First-principles data

- CsPb [I41/acd], (112) surface: r²SCAN+rVV10 ionization potential (IP) 2.03 eV
- Mg3Se2S [Cmc21], (100) surface: r²SCAN+rVV10 ionization potential (IP) 6.69 eV
- CuAl2PN4 [Pnma], (210) surface: DFT-r2SCAN ionization potential (IP) 4.42 eV
- ZnLi2F4 [P4122], (110) surface: DFT-r2SCAN ionization potential (IP) 7.60 eV